Simulation summary

GaN(0001), with three F for every four top Ga atoms, recoil ejection of N from the surface, kick along the outward normal to the N atom, which has 4 N-Ga bonds to the surface and lies 2.34 Å below the highest atom, 1.05 nm² cell at 0 K, one trajectory after a recoil of 11.44 eV | r2SCAN molecular dynamics | rise of the N (at 56.39 fs) 3.57 Å | rise of the N (at 71.01 fs) 4.03 Å